Calculated properties

r2SCAN predicts that a Ga-site vacancy adjacent to the H interstitial in beta-Ga2O3 (charge -1, at a 4-fold site of Ga, Cs symmetry, atom: the defect's H, with 1 O as neighbours) has a largest eigenvalue of the on-site force-constant matrix (all other atoms held fixed) of 44.7 eV/Å², an on-site force constant along the intermediate principal axis (all other atoms fixed) of 2.83 eV/Å², a minimum principal value of the onsite force-constant tensor Φ_ii (all other atoms clamped) of 1.81 eV/Å² and a harmonic ZPE(H) − ZPE(D) of 89 meV.
r2SCAN predicts that a B-for-Si substitution adjacent to a S-for-O substitution in α-quartz SiO2 (P3221, trigonal) (charge +2, C1 symmetry, atom: the defect's B, with 3 O as neighbours) has a largest eigenvalue of the on-site force-constant matrix (all other atoms held fixed) of 64.1 eV/Å², an on-site force constant along the intermediate principal axis (all other atoms fixed) of 28.0 eV/Å² and a minimum principal value of the onsite force-constant tensor Φ_ii (all other atoms clamped) of 13.0 eV/Å².
r2SCAN gives C on N's site next to C on Si's site in beta-Si3N4 (P63/m) (charge 0, Cs symmetry, atom: the defect's C nearest to C, with 1 C and 2 Si as neighbours) a largest eigenvalue of the on-site force-constant matrix (all other atoms held fixed) of 32.8 eV/Å², an on-site force constant along the intermediate principal axis (all other atoms fixed) of 31.9 eV/Å² and a minimum principal value of the onsite force-constant tensor Φ_ii (all other atoms clamped) of 11.5 eV/Å².
r2SCAN gives a C-for-Al substitution adjacent to interstitial O in alpha-Al2O3 (charge -3, C1 symmetry, atom: the defect's O, with 1 C and 2 Al as neighbours) a largest eigenvalue of the on-site force-constant matrix (all other atoms held fixed) of 74.4 eV/Å², an on-site force constant along the intermediate principal axis (all other atoms fixed) of 26.6 eV/Å² and a minimum principal value of the onsite force-constant tensor Φ_ii (all other atoms clamped) of 12.6 eV/Å².
r2SCAN predicts that interstitial H next to interstitial O in InGaZnO4 (P2/m) (Ga and Zn ordered in rows, charge +1, C1 symmetry, atom: the defect's H, with 1 O as neighbours) has a largest eigenvalue of the on-site force-constant matrix (all other atoms held fixed) of 37.9 eV/Å², an on-site force constant along the intermediate principal axis (all other atoms fixed) of 3.94 eV/Å², a minimum principal value of the onsite force-constant tensor Φ_ii (all other atoms clamped) of 3.19 eV/Å² and a harmonic ZPE(H) − ZPE(D) of 91 meV.
r2SCAN predicts that a C-for-O substitution adjacent to a C-for-O substitution in monoclinic HfO2 (P21/c, monoclinic) (charge -1, at a 4-fold site of O and a 3-fold site of O, C1 symmetry, atom: the other of the defect's two C, with 1 C and 3 Hf as neighbours) has a largest eigenvalue of the on-site force-constant matrix (all other atoms held fixed) of 31.8 eV/Å², an on-site force constant along the intermediate principal axis (all other atoms fixed) of 24.8 eV/Å² and a minimum principal value of the onsite force-constant tensor Φ_ii (all other atoms clamped) of 6.51 eV/Å².
r2SCAN gives a N-for-C substitution adjacent to a Si-site vacancy in 4H-SiC (4H polytype, charge -2, C1 but nearly Cs symmetry, atom: the defect's N, with 3 Si as neighbours) a largest eigenvalue of the on-site force-constant matrix (all other atoms held fixed) of 30.7 eV/Å², an on-site force constant along the intermediate principal axis (all other atoms fixed) of 30.0 eV/Å² and a minimum principal value of the onsite force-constant tensor Φ_ii (all other atoms clamped) of 10.5 eV/Å².
r2SCAN gives the H interstitial adjacent to the H interstitial in MgO (charge 0, C3v symmetry, atom: the other of the defect's two H, with 1 H and 3 Mg as neighbours) (remark: the structure may be metastable in r2SCAN; the structure changed as it relaxed) a largest eigenvalue of the on-site force-constant matrix (all other atoms held fixed) of 16.9 eV/Å², an on-site force constant along the intermediate principal axis (all other atoms fixed) of 8.51 eV/Å², a minimum principal value of the onsite force-constant tensor Φ_ii (all other atoms clamped) of 8.46 eV/Å² and a harmonic ZPE(H) − ZPE(D) of 84 meV.